First-principles data

| Crystal | Symmetry | System | Functional | Remark | Result |
|---|---|---|---|---|---|
| alpha-Al₂O₃ | R3̄c, No. 167 | V_O–Ca_Al pair, charge 0, spin 1/2, about C1 symmetry, nucleus: Al with 5 O at 1.83 to 1.96 Å, with the most spin | HSE06 | the sign means little, as η is near 1 | ²⁷Al CQ 2.95 MHz; EFG asymmetry parameter η 0.93 |
| amorphous phase of In-Ga-Zn-O with 2:3:1 cation stoichiometry | - | 12 Zn atoms, undefected host, quenched structure no. 7 | LAK on r2SCAN geometries | such values missed their lab check; a learned potential made the glass | all-site mean magnitude of C_Q (eQV_zz/h) for ⁶⁷Zn 19.5 MHz; average magnitude of C_Q(⁶⁷Zn) for the 7 Zn atoms bonded to 4 O 18.3 MHz; average magnitude of C_Q(⁶⁷Zn) for the 5 Zn atoms bonded to 5 O 21.1 MHz |
| exchange reaction GeH₃CH₃(g) + Al(CH₃)₃(g) → GeH₂(CH₃)₂(g) + AlH(CH₃)₂(g) | - | - | transition-state theory with Eckart tunneling on PW6B95-D3(BJ)//ωB97X-D3(BJ) | not checked against measurements | log₁₀ of the rate coefficient in cm³ molecule⁻¹ s⁻¹ at 100 °C in the high-pressure limit -28.5; log₁₀ of the rate coefficient in cm³ molecule⁻¹ s⁻¹ at 200 °C in the high-pressure limit -25.6; log₁₀ of the rate coefficient in cm³ molecule⁻¹ s⁻¹ at 300 °C in the high-pressure limit -23.6; log₁₀ of the rate coefficient in cm³ molecule⁻¹ s⁻¹ at 400 °C in the high-pressure limit -22.2 |
| reactant adduct in the vapor-phase ligand-exchange step TaHCl₄ + BH₃ → TaH₂Cl₃ + BH₂Cl | - | 2S+1 = 1 | ωB97X-D3(BJ) | - | d(Ta–Cl) for the bond broken by the reaction 2.30 Å; bond order (Mayer) of the Ta–Cl bond broken on going from reactants to products 1.20; d(B–H) for the bond broken by the reaction 1.26 Å; bond order (Mayer) of the B–H bond broken on going from reactants to products 0.61; separation of the tantalum and hydrogen atoms between which the reaction forms a bond 2.03 Å; MBO of the Ta–H bond that forms in the reaction 0.32 |
| MoCl₅(thf) → MoCl₅ + thf in the gas phase | - | thf: tetrahydrofuran | B2GP-PLYP-D3(BJ)//ωB97X-D3(BJ) | not checked against measurements | 0 K bond dissociation energy 0.98 eV |
| bare Mo(110) | - | band of the rock of CH3 bonded to Mo and Si (mixed with the rock of CH3 bonded to Si; the higher in wavenumber of 2 such; one mode per cell) at the reacting site before the step F* + SiMe3* → SiMe3F (earlier: SiMe3F dissociates at its bond to F), 1.1 nm² cell | r2SCAN+rVV10 | not checked against measurements | IR intensity per cell from the dynamic dipole normal to the surface 33 km/mol |
| amorphous phase of In-Ga-Zn-O with 2:1:2 cation stoichiometry | - | Zn atom (bonded to 3 O; to 4 O without the defect; 2.49 Å from the defect) at an O vacancy with one H 2.2 Å away (charge -1; as H on metal; the missing O was bonded to 1 In and 3 Zn; the metals nearest to the vacant site are Zn at 1.5 Å, In at 1.9 Å, Zn at 2.4 Å, Zn at 2.5 Å and Zn at 3.7 Å) | LAK on r2SCAN geometries | such values missed their lab check; a learned potential made the glass; metals trap two of the electrons, and in HSE06 such forms are almost never as stable as charge +1 | ⁶⁷Zn NQCC (C_Q) 46.6 MHz |
| AlH₃ adsorbed on θ-CuAl₂(101) (Al/Cu-terminated) | - | - | RPBE//rev-vdW-DF2 | the same calculation in rev-vdW-DF2 missed its lab check on binding energies | Gibbs free energy change on adsorption (harmonic) at 200 °C and 10 Pa 0.04 eV; Gibbs free energy change on adsorption (harmonic) at 300 °C and 10 Pa 0.29 eV; Gibbs free energy change on adsorption (harmonic) at 400 °C and 10 Pa 0.53 eV |
| bare AlN(10-10) | - | C atom (in C4H10Ga; bonded to 3 H and C; one of 2 alike) of reacted GaEt3 (split into C4H10Ga (on Al and N) and C2H5 (on Al)), coverage 1.08 per nm² | HSE06 ΔSCF on r2SCAN+rVV10 geometries | its lab check passed, but had no case like this; other products may be lower | EB(C 1s) (adsorbate-free surface E_vac = 0, calibrated to one experimental line) 290.38 eV |
| breaking of the silicon–silicon bond in SiH₃-SiH₃ (a molecular model of silicon) by the OH⁻ ion in water | - | microsolvated by 2 extra waters, 1 mol/L etchant, associative route | ωB97M-V/SMD//B3LYP-D4 | this method missed its lab check | Gibbs free energy of activation ΔG‡ at 25 °C for the greatest climb from the reactants or any previously reached minimum 37.6 kJ/mol; log10(k_Eyring/s⁻¹) per bond at 25 °C with 1 mol/L etchant 6.2; log_10 of the per-bond second-order Eyring rate constant (M⁻¹ s⁻¹) at 25 °C in the dilute limit 6.2 |
| CH₃C(CH₂)NH₂ on the (001) face of Al/Cu-terminated η2-CuAl in the b < c < a setting | - | - | RPBE//rev-vdW-DF2 | the same calculation in rev-vdW-DF2 missed its lab check on binding energies | Gibbs free energy change on adsorption (harmonic) at 200 °C and 10 Pa 0.43 eV; Gibbs free energy change on adsorption (harmonic) at 300 °C and 10 Pa 0.73 eV; Gibbs free energy change on adsorption (harmonic) at 400 °C and 10 Pa 1.02 eV |
| intermediate for Hf-O bond breaking in wet etching of HfO₂ by aqueous H₂PO₄⁻ (cluster model Hf(OH)₃-OHf(OH)₃) | - | 3 further explicit waters, etchant at 1 mol/L, a path on which the metal first binds the new group; at this point: with the bond whole and a new group other than water on the metal | ωB97M-V/SMD//B3LYP-D4 | - | Hf-O Wiberg bond order (bond to the leaving group) 0.43; IAO charge on the central Hf atom 1.70 e; intrinsic atomic orbital (IAO) charge of the departing oxygen -0.81 e |